Crystal  Case  Method  Remark  Result
silver at the Σ7 (111) twist boundary in face-centered cubic copper  A = 1.16 nm² per solute  r2SCAN  only its sign was checked against measurements  Rice-Wang strengthening energy per solute atom (positive = strengthening, negative = embrittling), solute in its most stable site on either fracture surface -0.42 eV; ΔW_sep (solute at its lowest-energy fracture-surface site) -0.06 J m-2
Sn at the Σ11 (332)[1-10] symmetric tilt grain boundary in bcc Mo  one solute atom per 0.93 nm²  RPBE  only its sign in r2SCAN was checked against measurements  change in ideal work of separation per segregant atom, Rice-Wang thermodynamic model, segregant remaining at its as-fractured site (negative if embrittling) -1.26 eV